First-principles data

Q: What does r²SCAN+rVV10//rev-vdW-DF2 give for the reaction Ta(N(CH3)2)5(NH2)* → Ta(N(CH3)2)5* + NH2* on N-terminated ε-TaN(10-11) (remark: the same calculation in rev-vdW-DF2 missed its lab check)?
A: The activation barrier from the adsorbed reactant is 0.79 eV.

Task: estimate the rev-vdW-DF2 result for the reaction Zn(hfac)* → Zn* + hfac* on Ru(0001) (hfac: hexafluoroacetylacetonate) (remark: this method missed its lab check; the saddle has no imaginary mode on a rigid slab; an earlier saddle may be higher).
Answer: activation barrier from the adsorbed reactant 0.09 eV

Q: What does r²SCAN+rVV10//rev-vdW-DF2 give for the loss of one F atom from adsorbed Al(CH3)F2 to the Mo(111) surface, leaving Al(CH3)F* and F* (remark: the same calculation in rev-vdW-DF2 missed its lab check)?
A: The activation barrier from the adsorbed reactant is 0.95 eV and the energy of the transition state relative to the gas-phase reactant is -2.65 eV.

Q: What does r²SCAN+rVV10//rev-vdW-DF2 give for the loss of one H atom from adsorbed Rh(CH2CHCH2) to the Rh(111) surface, leaving Rh(CH2CHCH)* and H* (remark: the same calculation in rev-vdW-DF2 missed its lab check; the slab's lower magnetic state isn't used)?
A: The activation barrier from the adsorbed reactant is 0.49 eV.

Q: What does RPBE//rev-vdW-DF2 give for the loss of one H atom from adsorbed CH3CHC(O)CHCHCHCH to the Ni(111) surface, leaving CH2CHC(O)CHCHCHCH* and H* (remark: close to its periodic image, so may depend on the cell's size)?
A: The activation barrier from the adsorbed reactant is 0.76 eV.

Q: What does RPBE//rev-vdW-DF2 give for the formation of cyclo[CH2CH2CH2CHCH]* and H* from cyclo[CH2CH2CH2CH2CH]* on the Sc/Si-terminated ScSi(010) slab (bulk axes c < a < b) (remark: the program warned about an electronic state)?
A: The activation barrier from the adsorbed reactant is 0.69 eV.

Q: What does r²SCAN+rVV10//rev-vdW-DF2 give for Al(C2H5)2Cl* → Al(C2H5)2* + Cl* on the Al-terminated Al3Ti(110) surface (remark: the same calculation in rev-vdW-DF2 missed its lab check; only an estimate, as no saddle converged; the top lies below the separated reactants or products)?
A: The activation barrier from the adsorbed reactant is -0.04 eV and the energy of the transition state relative to the gas-phase reactant is -1.37 eV.

Task: estimate the rev-vdW-DF2 result for the reaction CHCHCHC* → CHCHCH* + C* on Si-terminated tetragonal MoSi2(112) (remark: this method missed its lab check).
Answer: activation barrier from the adsorbed reactant 1.88 eV

Task: estimate the rev-vdW-DF2 result for the dissociation of adsorbed MoCl2 into adsorbed MoCl and Cl on Mo/N-terminated β-Mo2N(001) (remark: this method missed its lab check).
Answer: activation barrier from the adsorbed reactant 0.63 eV

Q: What does optB88-vdW//rev-vdW-DF2 give for dissociation of adsorbed CHOH into adsorbed COH and an adsorbed H atom on Si-terminated IrSi(011) (axes b < a < c) (remark: the same calculation in rev-vdW-DF2 missed its lab check)?
A: The activation barrier from the adsorbed reactant is 1.21 eV.

Q: What does RPBE//rev-vdW-DF2 give for CH3NH2 dissociation into CH3 and NH2 on the Si-terminated (011) surface of MnP-type RhSi (lattice axes b < a < c)?
A: The activation barrier from the adsorbed reactant is 1.90 eV and the energy of the transition state relative to the gas-phase reactant is 1.08 eV.

Task: estimate the r²SCAN+rVV10//rev-vdW-DF2 result for splitting of CH2NCH2* into CH2N* + CH2* on the mixed nitrogen/titanium-terminated TiN(100) surface (remark: the same calculation in rev-vdW-DF2 missed its lab check).
Answer: activation barrier from the adsorbed reactant 1.89 eV

Task: estimate the RPBE//rev-vdW-DF2 result for the reaction AlH(CH3)* → Al(CH3)* + H* on Al/Co-terminated CoAl(110).
Answer: activation barrier from the adsorbed reactant 0.03 eV

Q: What does rev-vdW-DF2 give for the reaction Ni(acac)* → Ni(CH3C(O)CC(CH3)O)* + H* on Al/Ni-terminated NiAl(110) (acac: acetylacetonate) (remark: this method missed its lab check; the barrier may be too low, as DFT didn't follow the whole path)?
A: The activation barrier from the adsorbed reactant is 1.05 eV.

Q: What does RPBE//rev-vdW-DF2 give for CCHCHCC(a) → CHCHCC(a) + C(a), IrAl(110), Al/Ir termination (remark: the barrier may be too low, as DFT didn't follow the whole path)?
A: The activation barrier from the adsorbed reactant is 1.80 eV.

Q: What does r²SCAN+rVV10//rev-vdW-DF2 give for SiHF* → SiH* + F* on the Si-terminated TaSi2(10-12) surface (remark: the same calculation in rev-vdW-DF2 missed its lab check; the surface itself rearranges)?
A: The activation barrier from the adsorbed reactant is 0.70 eV.